When triclinic Y4LaIn3O12 (P-1) is calculated with hybrid DFT (HSE06), the calculated electronic band gap is 4.32 eV.